First-principles data

Q: What does HISS give for defect complex of an oxygen vacancy and an added nitrogen atom near the a-Al$_2$O$_3$/a-InGaZnO$_4$ heterointerface (depth in a-InGaZnO$_4$ = 6.6 Å, relative to interface 2) (remark: one site in one model; includes a wider rearrangement of the stack; its depth differs with its charge; not checked against measurements)?
A: The E$_b$(N) at constant q = +1 (vs. free N atom, E$_b$ > 0 means bound) is 2.43 eV.

Task: estimate the hybrid DFT (HSE06) result for an O vacancy with added N near the interface of amorphous HfO2 on amorphous SiO2 (model 2) (1.0 Å into the amorphous HfO2 from interface 1) (remark: one site in one model; a lower structure may be missing; not checked against measurements).
Answer: E$_b$(N) at constant q = +2 (vs. free N atom, E$_b$ > 0 means bound) 2.16 eV and energy gain on capture of a free N atom (positive if bound), Fermi level at the centre of the a-HfO$_2$ gap 4.54 eV